Calculated properties

| compound | symmetry | system | functional | remark | result |
|---|---|---|---|---|---|
| LaCu2Sb2S2O4 | I4/mmm | neutral vacancy on the copper sublattice, 44-atom cell, μi = μi(pure element) | rVV10 | - | defect formation enthalpy ΔHf 0.78 eV |
| Ba2SnTe3 | P-3m1 | - | r²SCAN+SOC | doubtful: it includes the strain energy of another functional's geometry | enthalpy of formation -1.44 eV atom⁻¹ |
| VPt4Pd2 | C2/m | - | DFT-HSE06 | - | D(E) averaged from about 0.2 eV below to about 0.2 eV above EF 0.677 states/eV per atom |
| Ba2CuP2O8 | - | (001) surface slab, thickness ≈ 13 Å | DFT-HSE06 | not the ground state | maximum spin magnetic moment on a single atom 0.765 μB |
| Hf3Ta2NbC6 | P3m1 | substitutional zirconium on the hafnium site (site 2 of 3), site fraction 1/9 | DFT-PBEsol | - | D(E) averaged from about 0.4 eV below to about 0.4 eV above EF 0.258 states/eV per atom |
| Zr2Co2Sn(100) | P4/mbm | slab thickness = 10.6 Å | DFT-HSE06 | - | E_vac − EF 3.26 eV |
| ordered Si0.5Ge0.1875Sn0.3125 | P1 | neutral vacancy on the germanium sublattice (next to 1 Si and 3 Sn), 32-atom cell, μi = μi(pure element) | mBEEF | doubtful: it includes the strain energy of another functional's geometry | defect formation enthalpy ΔHf 2.15 eV |
| W4ReMo3Sn4 | Amm2 | - | DFT-r2SCAN | - | enthalpy of formation 0.06 eV atom⁻¹ |